Calculated properties

## zinc-blende GaAs in F-43m, interstitial As, charge 0, spin 1/2, about Cs symmetry, nucleus: As with 4 Ga at 2.42 to 2.46 Å, 4.03 Å from the atom with the most spin, mean of 2 alike
HSE06 results
remark: the isotropic part lacks core polarization; in a test radical the isotropic part was over 25% off the all-electron value
⁷⁵As isotropic hyperfine coupling constant a_iso: 32.6 MHz
⁷⁵As dipolar hyperfine coupling A_dip (A∥ = A_iso + 2A_dip): 3.58 MHz